Simulation summary

* incoming O atom adsorbed on Ru(0001) with 10.1 O per nm² already on the surface, 1.59 nm² cell: rev-vdW-DF2 shortest bond from adsorbate O to surface Ru 2.02 Å